| crystal | space group | case | theory | theoretical bandgap [eV] |
|---|---|---|---|---|
| Ag4SiGeS6 | P1 | - | evGW0@r²SCAN | 2.09 |
| monoclinic MnRuBr6 | C2/m, monoclinic | - | LDA | 0.00 |
| triclinic C46H26Br6N8O12 | P-1, triclinic | at a pressure of 2 GPa | SOGGA | 1.21 |
| Y2ScGaN4 | Pmmm | - | PBEsol | 0.39 |
| monoclinic Bi4Se7S | Cm, monoclinic | uniaxial strain ε = -0.8% along [010] | HSE06+D3(BJ) | 1.28 |
| rhombohedral MgPb3SnTe5 | R3m, rhombohedral | R3m ordering, 7% unlike pairs | HSE06 | 0.78 |
| Fe2Cr3S8 | R3m | - | LAK | 0.00 |
| PdAu4Ag3 | I4/mmm | -1.2% biaxial strain in the (001) plane | r²SCAN+D3(BJ)+SOC | 0.00 |
| trigonal FrRbNaSb | P-3m1, trigonal | - | LAK | 0.62 |
| rhombohedral GaAl4PAs4 | R3m, rhombohedral | [1-100]–[11-20] shear strain: +2.25% | HSE06 | 1.82 |
| RhCo7 | P-6m2 | - | r²SCAN+rVV10 | 0.00 |
| PdF2-type CoF2 | - | ++−− spin pattern | r2SCAN | 1.68 |